Within r²SCAN+rVV10, Re₄S₅Se₃ (space group Pm) is found to have a density of electronic states g(E) within roughly 0.4 eV on either side of the Fermi level of 0.263 states/eV per atom.